cubic Laves phase TiCo2, substitutional arsenic impurity at the titanium site (AsTi), 1 in 8
functional: LDA
D(E) averaged from about 0.4 eV below to about 0.4 eV above E_F: 1.346 states/eV per atom
total spin moment per cell: 0.002 μB
largest on-site spin moment: 0.000 μB